Calculated properties

| Compound | System | Functional | Remark | Electron affinity [eV] |
|---|---|---|---|---|
| CdPbO2 | sheet | DFT (PBE) | doubtful | 2.4 |